Calculated properties

Nb₃Ru₆MnFe₂ (Immm, no. 71); PET-OMat-S (machine-learned potential); polycrystalline shear modulus in the Voigt-Reuss-Hill approximation 85.25 GPa; E_VRH 227.1 GPa; frequency of the highest optical mode at Γ in the computed cell 235.7 cm^-1; mixing enthalpy with respect to Fm-3m NbRu₂Fe and Fm-3m NbRu₂Mn 0.018 meV per atom; ν_VRH 0.332; polycrystalline longitudinal sound velocity 5.883 km/s
Y₃ScO (Pm-3m, no. 221); MACE-MPA-0 (machine-learned potential); polycrystalline shear modulus in the Voigt-Reuss-Hill approximation 44.32 GPa; E_VRH 109.2 GPa; c11 104.3 GPa; c12 49.68 GPa; c44 61.28 GPa; ν_VRH 0.232